Task: estimate the r²SCAN result for chalcopyrite magnesium silicon nitride ((001)-plane biaxial strain: -3.6%).
Answer: lattice constant a 4.422 Å, lattice constant c 8.424 Å, density 3.242 g/cm³, mean distance to the nearest neighbour 1.820 Å, shortest distance from Si to its first shell of neighbours 1.744 Å and longest distance from Si to its first shell of neighbours 1.744 Å
Experimentally, unstrained MgSiN2 (Pna21) has a density of 3140 kg/m³ (ceramic, 300 K).

Task: estimate the GGA-PBEsol result for the niobium ruthenium nitride Nb₃RuN₄ (No. 156).
Answer: lattice constant a 3.105 Å, lattice constant c 10.05 Å, density 8.625 g/cm³, mean distance to the nearest neighbour 2.130 Å, shortest distance from Nb to its first shell of neighbours 2.142 Å and longest distance from Nb to its first shell of neighbours 2.306 Å